When AuSe2Br6 (P-1) (at 3 GPa) is calculated with r2SCAN+D3(BJ), the lattice parameter a is 3.948 angstrom, the b is 7.528 angstrom, the c lattice constant is 8.599 angstrom, the crystallographic density Dx is 5.737 g/cm3, the ⟨dNN⟩ is 2.403 angstrom and the smallest first-neighbour distance of bromine is 2.327 angstrom.
When VBr2I (Ama2) (spins up-up-down-down) is calculated with vdW-DF2, the maximum spin magnetic moment on a single atom is 1.846 μ_B and the ΔE vs. the state converged from a ferromagnetic initial guess is 25.41 meV per V atom.
When ZrNi4Zn2Ge (P4/mmm) is calculated with AM05, the density of electronic states g(E) within roughly 0.2 eV on either side of the Fermi level is 0.581 states/eV per atom.
We ran PET-OMat-S (machine-learned potential) on CrTi2HfN4 (Cmmm) and found that its Hill shear modulus is 141.4 GPa, its VRH-averaged elastic modulus E is 359.9 GPa, its Hill-averaged Poisson ratio is 0.273, its longitudinal wave velocity of the polycrystalline aggregate is 7.521 km/s, its polycrystalline transverse sound velocity is 4.204 km/s and its θD from elastic constants is 648.5 K.
We ran HSE06+D3 on CBr4 (Cmc21) and found that its calculated direct gap Eg,dir is 4.469 eV.
When WMoRuNi (Pmm2) is calculated with SevenNet-l3i5 (machine-learned potential), the formation energy is 0.03 eV atom⁻¹.
We ran HSE06 on Ba2SiGeTe6 (P-1) (P-1 order with 100% unlike pairs) (remark: doubtful: it includes the strain energy of another functional's geometry) and found that its energy relative to the P1 ordering is -0.541 meV/atom.
We ran r2SCAN on Sr2HfPtO6 (Fm-3m) (at 2.5 GPa) and found that its strong-absorption onset (α = 10 μm⁻¹) is 4.231 eV, its power reflection coefficient at 589 nm is 15.91 %, its index of refraction at 589 nm is 2.327, its absorption index k at 589 nm is 0.000, its index of refraction at 193 nm is 2.489 and its absorption index k at 193 nm is 1.224.